Computed values

[r²SCAN+rVV10] rhombohedral LaIn4SnS8 (R3m): mean La Bader volume = 22.1 Å³, mean In Bader volume = 18.3 Å³, mean Sn Bader volume = 29.2 Å³, mean S Bader volume = 29.9 Å³
[r2SCAN] monoclinic La2UPuN6 (P2_1/c): mean La Bader volume = 19.2 Å³, mean U Bader volume = 15.0 Å³, mean Pu Bader volume = 14.6 Å³, mean N Bader volume = 14.0 Å³
[r2SCAN] Ni2Cu13 (P-1): mean Ni Bader volume = 11.4 Å³, mean Cu Bader volume = 11.2 Å³
[r²SCAN+rVV10] hexagonal Ba3V2S7 (P6_3): mean Ba Bader volume = 26.8 Å³, mean V Bader volume = 9.7 Å³, mean S Bader volume = 31.1 Å³
[r2SCAN] orthorhombic In2Ga7Sn (Cmmm): mean In Bader volume = 27.2 Å³, mean Ga Bader volume = 20.0 Å³, mean Sn Bader volume = 25.4 Å³
[r2SCAN] rhombohedral Ca3AuZn8 (R3m): mean Ca Bader volume = 13.7 Å³, mean Au Bader volume = 26.6 Å³, mean Zn Bader volume = 18.8 Å³
[r²SCAN+rVV10] tetragonal C12H36Cl2P4W (I-42m): mean W Bader volume = 16.4 Å³, mean C Bader volume = 12.2 Å³, mean P Bader volume = 11.2 Å³, mean H Bader volume = 6.6 Å³, mean Cl Bader volume = 33.1 Å³
[r²SCAN+rVV10] tetragonal YCu2Sb2O4Se2 (I4/mmm): mean Y Bader volume = 11.7 Å³, mean Cu Bader volume = 12.4 Å³, mean Sb Bader volume = 17.9 Å³, mean O Bader volume = 12.8 Å³, mean Se Bader volume = 24.6 Å³
[r²SCAN+rVV10] trigonal CsYMgI6 (P312): mean Cs Bader volume = 40.7 Å³, mean Y Bader volume = 15.9 Å³, mean Mg Bader volume = 6.6 Å³, mean I Bader volume = 53.5 Å³
[r2SCAN] ScZrSi2 (Amm2): mean Sc Bader volume = 11.3 Å³, mean Zr Bader volume = 15.7 Å³, mean Si Bader volume = 22.1 Å³
[r2SCAN] hexagonal SrPt3Ge2 (P6_3/mmc): mean Sr Bader volume = 18.8 Å³, mean Pt Bader volume = 21.3 Å³, mean Ge Bader volume = 16.7 Å³
[r2SCAN] CoNi2 (C2/m): mean Co Bader volume = 10.4 Å³, mean Ni Bader volume = 10.7 Å³
[r2SCAN] cubic ZrTiAl4 (F-43m): mean Zr Bader volume = 17.3 Å³, mean Ti Bader volume = 13.9 Å³, mean Al Bader volume = 17.3 Å³
[r²SCAN+rVV10] monoclinic Cs2Sr3Cl8 (C2/m): mean Cs Bader volume = 39.0 Å³, mean Sr Bader volume = 19.0 Å³, mean Cl Bader volume = 38.0 Å³
[r2SCAN] Au6In2Ga (P-3m1): mean Au Bader volume = 22.9 Å³, mean In Bader volume = 19.2 Å³, mean Ga Bader volume = 14.7 Å³
[r2SCAN] Sr3Pd2Au2Ge4 (Immm): mean Sr Bader volume = 19.1 Å³, mean Pd Bader volume = 27.3 Å³, mean Au Bader volume = 23.9 Å³, mean Ge Bader volume = 22.8 Å³
[r²SCAN+rVV10] monoclinic SrPu4S8 (C2/m): mean Sr Bader volume = 20.3 Å³, mean Pu Bader volume = 19.9 Å³, mean S Bader volume = 34.5 Å³
[r2SCAN] monoclinic Zr3Au2Al4 (C2/m): mean Zr Bader volume = 15.7 Å³, mean Au Bader volume = 29.7 Å³, mean Al Bader volume = 14.6 Å³
[r²SCAN+rVV10] hexagonal Nb3VTe6 (P6_322): mean Nb Bader volume = 16.3 Å³, mean V Bader volume = 11.9 Å³, mean Te Bader volume = 31.0 Å³
[r2SCAN] rhombohedral LaMg16Al12 (R3m): mean La Bader volume = 24.8 Å³, mean Mg Bader volume = 8.6 Å³, mean Al Bader volume = 35.4 Å³
[r2SCAN] orthorhombic Y2Rh4IrB4 (Fmmm): mean Y Bader volume = 14.5 Å³, mean Rh Bader volume = 16.5 Å³, mean Ir Bader volume = 19.7 Å³, mean B Bader volume = 8.5 Å³
[r²SCAN+rVV10] cubic Rb2InGaBr6 (Fm-3m): mean Rb Bader volume = 32.6 Å³, mean In Bader volume = 15.3 Å³, mean Ga Bader volume = 18.8 Å³, mean Br Bader volume = 40.0 Å³
[r²SCAN+rVV10] La6GeBi2Te3 (C2/m): mean La Bader volume = 24.8 Å³, mean Ge Bader volume = 39.1 Å³, mean Bi Bader volume = 45.3 Å³, mean Te Bader volume = 44.1 Å³
[r2SCAN] TaNb2Rh5 (Pbam): mean Ta Bader volume = 13.3 Å³, mean Nb Bader volume = 12.7 Å³, mean Rh Bader volume = 16.7 Å³